Relaxed structures from a DFT study of an O vacancy near the interface of HfO2 on GaN(0001)

They can include metastable forms and reference structures, such as a clean host or a free molecule. Learned potentials proposed many of the starting structures, and made any amorphous part.

A periodic cell (Ga150H8Hf72N150O145), relaxed in HSE06:
525
Lattice="11.037 11.47 0 -11.92 11.47 0 0.3635 -0.1144 23.3649" pbc="T T T"
N -2.521 2.599 0.096
N 2.57 3.97 0.116
N -6.581 6.388 0.131
N 4.892 6.382 0.125
N 1.835 7.022 0.147
N -1.228 7.877 0.1
N -10.488 10.247 0.125
N 0.995 10.255 0.12
N -5.201 11.891 0.087
N 6.283 11.89 0.086
N -2.968 14.068 0.081
N -6.145 14.842 0.087
N 5.346 14.843 0.092
N 2.143 15.448 0.137
N -1.668 19.337 0.098
N 0.576 1.596 0.2
N -0.499 4.722 0.158
N -4.474 8.636 0.218
N 6.999 8.633 0.209
N -7.313 9.342 0.205
N 4.166 9.342 0.221
N 0.131 13.067 0.173
N -0.949 16.197 0.164
N 1.405 18.499 0.185
N -3.465 5.637 0.28
N -2.146 10.928 0.334
N 9.334 10.925 0.328
N -3.912 17.104 0.273
N -8.255 12.445 0.364
N 3.228 12.444 0.369
Ga 4.371 4.566 0.725
Ga 0.556 8.428 0.706
Ga -2.657 9.08 0.733
Ga 3.952 16.039 0.731
Ga 0.107 19.9 0.716
Ga -3.1 20.546 0.721
Ga -0.742 2.91 0.83
Ga -3.923 3.785 0.784
Ga 1.263 5.256 0.804
Ga -1.64 6.109 0.829
Ga -5.64 10.077 0.844
Ga 5.843 10.077 0.846
Ga -8.682 10.593 0.767
Ga 2.799 10.593 0.771
Ga -3.437 12.313 0.789
Ga 8.046 12.314 0.792
Ga -1.188 14.383 0.823
Ga -4.376 15.255 0.78
Ga 0.813 16.722 0.807
Ga -2.09 17.581 0.835
Ga -7.902 7.616 0.912
Ga 3.553 7.603 0.895
Ga -6.532 13.092 0.874
Ga 4.956 13.093 0.873
Ga -9.672 13.669 0.908
Ga 1.807 13.662 0.906
Ga -5.29 18.329 0.948
Ga -4.839 6.859 0.954
Ga -11.812 11.392 0.989
Ga -0.336 11.392 0.986
N 4.444 4.574 2.723
N 0.514 8.393 2.71
N -2.594 9.137 2.73
N 4.008 16.046 2.729
N 0.07 19.862 2.716
N -3.037 20.605 2.724
N -0.799 3.004 2.799
N -3.899 3.815 2.76
N 1.359 5.316 2.767
N -1.698 6.103 2.784
N 3.577 7.619 2.821
N -5.653 9.975 2.798
N 5.827 9.975 2.799
N -8.747 10.665 2.761
N 2.731 10.666 2.763
N -3.451 12.233 2.755
N 8.029 12.232 2.757
N -6.541 13.009 2.806
N 4.94 13.01 2.806
N -9.648 13.727 2.841
N 1.828 13.725 2.836
N -1.242 14.471 2.791
N -4.344 15.284 2.754
N 0.915 16.785 2.767
N -2.145 17.572 2.787
N 3.141 19.093 2.833
N -4.81 6.856 2.856
N -0.373 11.418 2.883
N -5.255 18.325 2.851
N -0.815 22.885 2.887
Ga -2.574 2.535 3.413
Ga 2.697 4.059 3.407
Ga -0.392 4.802 3.415
Ga -3.454 5.587 3.432
Ga 4.888 6.333 3.43
Ga 1.797 7.104 3.401
Ga -1.252 7.895 3.386
Ga -4.346 8.667 3.414
Ga 7.132 8.665 3.41
Ga -7.42 9.421 3.412
Ga 4.059 9.417 3.405
Ga -10.496 10.14 3.427
Ga 0.983 10.139 3.425
Ga -2.167 10.914 3.413
Ga 9.311 10.911 3.413
Ga -5.207 11.742 3.429
Ga 6.273 11.742 3.43
Ga -8.309 12.447 3.411
Ga 3.171 12.447 3.409
Ga -3.018 14.005 3.41
Ga -6.124 14.804 3.394
Ga 5.36 14.804 3.397
Ga 2.258 15.529 3.404
Ga -0.837 16.271 3.413
Ga -3.902 17.057 3.43
Ga 4.452 17.804 3.437
Ga 1.356 18.574 3.4
Ga -1.697 19.365 3.387
Ga 0.506 1.747 3.467
Ga 0.063 13.218 3.467
N 0.5 1.76 5.407
N 2.707 4.064 5.367
N -0.386 4.817 5.38
N -3.463 5.593 5.384
N 4.911 6.353 5.376
N 1.813 7.111 5.365
N -1.261 7.886 5.357
N -4.346 8.649 5.371
N 7.133 8.647 5.368
N -7.43 9.405 5.368
N 4.048 9.403 5.363
N 0.955 10.158 5.38
N -2.152 10.926 5.367
N 9.326 10.925 5.368
N -5.216 11.709 5.371
N 6.263 11.708 5.372
N -8.316 12.458 5.362
N 3.163 12.458 5.36
N 0.057 13.23 5.405
N -3.02 13.997 5.374
N 8.46 13.996 5.377
N -6.114 14.779 5.35
N 5.366 14.779 5.352
N 2.266 15.533 5.364
N -0.829 16.286 5.377
N -3.908 17.061 5.381
N 4.472 17.823 5.381
N 1.373 18.58 5.365
N -1.704 19.355 5.357
N 0.514 21.628 5.382
Ga 2.278 2.268 5.983
Ga -0.818 3.041 6.034
Ga 4.476 4.571 5.992
Ga 1.377 5.331 6.01
Ga -1.697 6.105 6.012
Ga -4.797 6.871 6.008
Ga 6.679 6.87 6.006
Ga 3.582 7.627 5.998
Ga 0.495 8.381 6.017
Ga -2.585 9.15 6.022
Ga 8.892 9.149 6.021
Ga -5.668 9.921 6.002
Ga 5.81 9.919 5.999
Ga -8.755 10.675 5.998
Ga 2.724 10.673 5.995
Ga -0.383 11.435 5.996
Ga 11.095 11.435 5.996
Ga -3.456 12.208 6.013
Ga 8.023 12.207 6.014
Ga -6.546 12.981 5.97
Ga 4.933 12.981 5.969
Ga 1.837 13.737 5.981
Ga -1.261 14.511 6.032
Ga -4.346 15.274 5.995
Ga 7.135 15.274 5.997
Ga 4.036 16.041 5.991
Ga 0.936 16.8 6.006
Ga -2.14 17.575 6.009
Ga 3.141 19.098 5.998
Ga 0.053 19.851 6.016
N 2.28 2.269 7.928
N 4.487 4.571 7.935
N 5.802 9.911 7.949
N -8.762 10.677 7.945
N 2.716 10.675 7.943
N -0.384 11.452 7.949
N 11.094 11.453 7.949
N -6.537 12.965 7.91
N 4.942 12.964 7.909
N 1.837 13.738 7.925
N -4.337 15.268 7.947
N 7.144 15.27 7.949
N 4.047 16.041 7.933
N -0.809 3.047 8.007
N 1.379 5.333 7.977
N -1.703 6.103 7.976
N -4.802 6.875 7.969
N 6.674 6.874 7.967
N 3.577 7.626 7.961
N 0.485 8.383 7.976
N -2.587 9.156 7.98
N 8.89 9.156 7.979
N -5.676 9.912 7.951
N -3.454 12.194 7.967
N 8.025 12.194 7.967
N -1.252 14.516 8.005
N 0.937 16.803 7.973
N -2.146 17.572 7.972
N 3.137 19.097 7.96
N 0.044 19.853 7.974
Ga 2.726 4.048 8.545
Ga -8.301 12.471 8.537
Ga 3.177 12.469 8.533
Ga -6.115 14.744 8.534
Ga 5.365 14.744 8.531
Ga 2.285 15.517 8.54
Ga 0.532 1.75 8.591
Ga -0.386 4.847 8.638
Ga -3.477 5.596 8.584
Ga 4.904 6.355 8.593
Ga 1.818 7.121 8.606
Ga -1.283 7.882 8.645
Ga -4.353 8.662 8.632
Ga 7.124 8.661 8.631
Ga -7.435 9.41 8.593
Ga 4.043 9.408 8.593
Ga 0.94 10.182 8.562
Ga -2.126 10.928 8.636
Ga 9.353 10.928 8.636
Ga -5.23 11.687 8.584
Ga 6.249 11.685 8.581
Ga 0.09 13.219 8.59
Ga -3.03 13.975 8.581
Ga 8.449 13.975 8.582
Ga -0.828 16.316 8.633
Ga -3.92 17.065 8.58
Ga 4.464 17.826 8.59
Ga 1.377 18.591 8.602
Ga -1.726 19.352 8.639
Ga 0.499 21.653 8.56
N 2.759 4.037 10.482
N -3.502 5.587 10.534
N -7.451 9.417 10.548
N 4.027 9.415 10.549
N 0.934 10.196 10.497
N -5.223 11.672 10.53
N 6.256 11.669 10.526
N -8.279 12.479 10.461
N 3.198 12.476 10.457
N -6.109 14.724 10.46
N 5.372 14.724 10.456
N 2.319 15.506 10.475
N -3.945 17.057 10.529
N 0.493 21.669 10.495
N 0.564 1.764 10.565
N -0.378 4.857 10.649
N 4.875 6.355 10.559
N 1.795 7.117 10.589
N -1.292 7.88 10.603
N -4.365 8.677 10.585
N 7.112 8.675 10.584
N -2.102 10.936 10.6
N 9.377 10.935 10.6
N 0.121 13.233 10.564
N -3.031 13.953 10.552
N 8.448 13.953 10.553
N -0.82 16.325 10.643
N 4.436 17.825 10.556
N 1.354 18.587 10.584
N -1.735 19.35 10.597
Ga -4.375 15.255 11.048
Ga 2.366 2.268 11.125
Ga -0.807 3.027 11.067
Ga 4.521 4.528 11.116
Ga 1.464 5.28 11.132
Ga -4.814 6.894 11.141
Ga 6.664 6.892 11.142
Ga 0.466 8.449 11.12
Ga -8.773 10.719 11.081
Ga 2.704 10.717 11.08
Ga 1.925 13.737 11.117
Ga -1.25 14.497 11.066
Ga 7.104 15.254 11.051
Ga 4.081 15.998 11.109
Ga 1.023 16.748 11.122
Ga 0.024 19.92 11.11
Ga 3.562 7.655 11.19
Ga -0.342 11.448 11.249
Ga 11.137 11.45 11.248
Ga -3.481 12.139 11.163
Ga 7.998 12.138 11.162
Ga -6.527 12.961 11.163
Ga 4.952 12.96 11.152
Ga 3.122 19.126 11.184
Ga -1.78 6.122 11.299
Ga -2.602 9.16 11.336
Ga 8.876 9.159 11.333
Ga -5.709 9.939 11.264
Ga 5.769 9.938 11.264
Ga -2.222 17.591 11.289
O -0.884 2.789 12.916
O 2.048 5.273 12.947
H -2.626 9.253 12.891
H 8.852 9.251 12.889
O -8.976 11.028 12.864
O 2.498 11.024 12.863
O -1.329 14.257 12.916
O -4.412 15.15 12.918
O 7.07 15.151 12.921
O -7.132 15.694 12.943
O 4.352 15.697 12.934
O 1.611 16.739 12.932
O 2.496 2.396 13.019
O -5.073 6.897 12.982
O 6.398 6.89 12.983
O 0.631 8.629 12.994
O -6.557 12.743 12.965
O 4.92 12.742 12.953
O 2.053 13.86 13.011
O 0.188 20.102 12.981
O 0.333 0.085 13.118
O -2.215 6.244 13.075
O 3.386 7.865 13.075
O -5.837 9.922 13.124
O 5.643 9.919 13.124
O -0.111 11.55 13.121
O -3.616 12.082 13.086
O 7.862 12.08 13.085
O -2.666 17.712 13.06
O 2.95 19.336 13.069
Hf 1.527 7.048 13.897
Hf -3.11 13.943 13.895
Hf 8.372 13.94 13.893
Hf 1.09 18.52 13.875
Hf 0.691 1.933 13.983
Hf 0.251 13.402 13.975
Hf -5.05 5.101 14.083
Hf -5.496 16.565 14.082
Hf -6.337 8.044 14.175
Hf 5.135 8.036 14.181
Hf -8.007 12.295 14.17
Hf 3.477 12.293 14.158
Hf 3.33 4.344 14.335
Hf -10.254 10.202 14.329
Hf 1.225 10.204 14.336
Hf 2.895 15.814 14.321
O 4.694 6.033 14.611
Hf -4.604 11.094 14.616
Hf 6.878 11.082 14.613
O 4.256 17.506 14.605
O -0.043 5.994 14.698
O -0.487 17.464 14.673
O -2.483 4.096 15.045
Hf -2.055 6.19 15.013
O -4.661 9.021 14.981
O 6.808 9.008 14.982
O -2.942 15.567 15.046
Hf -2.498 17.664 14.997
O -10.046 12.284 15.149
O 1.43 12.282 15.149
O 1.476 3.421 15.195
O -8.405 10.461 15.173
O 3.078 10.462 15.17
O 1.031 14.886 15.183
O -1.019 1.829 15.356
O 2.409 5.917 15.429
O -1.46 13.316 15.365
O 3.533 14.001 15.43
O 1.966 17.38 15.4
O 1.441 8.289 15.48
O -6.358 11.852 15.55
O 5.131 11.856 15.537
O -4.185 13.178 15.495
O 7.31 13.182 15.502
O -7.951 14 15.456
O 1.008 19.761 15.454
O -4.052 6.288 15.558
O -4.494 17.761 15.553
O -0.152 10.174 15.806
O -5.905 15.56 15.773
O 5.579 15.56 15.767
O -0.593 21.638 15.794
O 8.537 10.733 15.866
O -2.937 10.754 15.879
O -7.187 8.381 16.097
O 4.28 8.383 16.107
O -1.794 7.953 16.227
O -2.234 19.416 16.217
Hf 0.689 4.953 16.337
Hf 0.25 16.426 16.309
Hf -3.64 8.887 16.662
Hf 7.837 8.868 16.66
Hf 10.272 11.649 16.674
Hf -1.193 11.672 16.683
Hf -5.912 13.692 16.687
Hf 5.582 13.7 16.689
O -1.955 16.748 16.841
Hf -2.111 3.141 16.892
O -1.507 5.266 16.863
Hf -7.301 10.376 16.867
Hf 4.195 10.393 16.857
Hf -2.551 14.616 16.901
Hf 2.978 7.13 17.003
Hf -9.401 13.683 17.043
Hf 2.111 13.691 17.02
Hf 2.549 18.577 16.98
O 6.232 10.164 17.144
Hf -0.007 8.597 17.173
O -5.259 10.164 17.15
Hf -0.434 20.052 17.158
O 4.646 5.863 17.314
O 1.986 15.804 17.329
O 4.19 17.316 17.312
O 2.425 4.345 17.359
Hf -4.83 5.464 17.42
Hf -5.25 16.93 17.408
O 0.712 6.603 17.515
O 0.309 18.073 17.461
O 0.843 1.202 17.552
O -0.108 3.597 17.605
O 0.417 12.729 17.559
O -4.383 14.921 17.567
O 7.095 14.93 17.573
O -8.375 11.988 17.72
O 3.121 11.996 17.707
O -0.563 15.136 17.651
O -4.551 7.508 17.889
O 6.908 7.498 17.883
O 2.052 8.892 17.868
O 1.632 20.359 17.852
O -2.096 12.926 18.039
O 9.36 12.912 18.031
O -7.495 14.299 18.1
O 4.006 14.311 18.082
O -0.829 10.227 18.202
O -1.299 21.657 18.178
O -5.802 12.395 18.344
O 5.689 12.391 18.334
O -3.274 9.603 18.671
O 8.191 9.566 18.675
Hf 3.82 4.733 18.801
O -3.081 5.791 18.84
O 4.42 9.832 18.846
Hf 3.318 16.195 18.836
Hf -1.555 17.07 18.843
O -3.52 17.265 18.831
Hf -1.117 5.627 18.864
O -7.064 9.828 18.86
O 2.609 18.171 19.045
O 3.059 6.709 19.073
O -1.093 7.656 19.122
O -1.433 19.091 19.111
Hf 0.043 2.252 19.195
Hf -5.106 10.569 19.171
Hf 6.375 10.569 19.169
Hf -0.351 13.782 19.206
O -6.059 16.32 19.243
O 5.394 16.343 19.25
O 2.122 2.742 19.328
O 1.753 14.257 19.34
O -1.392 3.729 19.649
Hf -7.564 12.64 19.603
Hf 3.924 12.674 19.599
Hf -3.545 7.61 19.699
Hf -8.606 8.834 19.706
Hf 2.854 8.915 19.719
O -1.882 15.167 19.655
Hf -4.04 19.057 19.713
Hf 9.654 10.453 19.947
Hf -1.826 10.52 19.953
O -0.065 0.538 20.302
O -5.028 8.922 20.439
O 6.425 8.914 20.443
O -9.145 10.582 20.422
O 2.322 10.676 20.38
O 7.932 11.625 20.436
O -3.562 11.657 20.434
O -0.525 12.108 20.363
O -6.201 11.542 20.735
O 5.287 11.551 20.727
O -6.373 13.983 20.693
O 5.151 13.993 20.676
O 1.362 5.089 20.789
O 1.337 7.874 20.845
O 0.937 19.228 20.892
O 3.905 4.698 20.956
O -2.436 8.781 20.997
O 3.526 16.174 21.024
O -2.874 20.177 20.977
O -1.399 5.909 21.077
O -7.425 7.823 21.089
O 3.991 7.912 21.138
Hf 5.743 15.903 21.135
O -1.846 17.345 21.072
O -4.552 6.473 21.189
O -0.311 9.891 21.23
Hf -5.777 15.889 21.154
O -5.043 17.93 21.185
O -0.743 21.291 21.224
O 0.189 2.825 21.295
Hf -0.649 7.85 21.3
O -8.973 12.908 21.293
O 2.559 12.943 21.304
O -0.167 14.488 21.258
O -4.003 14.889 21.288
O 7.517 14.88 21.287
Hf -1.064 19.267 21.288
Hf 2.133 3.314 21.438
Hf 2.626 6.428 21.438
Hf -4.827 12.819 21.502
Hf 6.674 12.814 21.495
Hf 1.773 14.822 21.479
Hf -10.466 11.366 21.605
Hf 1.013 11.414 21.622
Hf 2.253 17.874 21.552
Hf -1.47 3.929 21.682
Hf -1.944 15.399 21.679
Hf -5.669 8.019 22.064
Hf 5.769 8.024 22.074
H -3.656 17.23 22.65
H -3.205 5.76 22.655
H -1.678 10.809 22.69
H 9.796 10.82 22.684
H -7.947 12.432 22.712
H 3.543 12.431 22.716
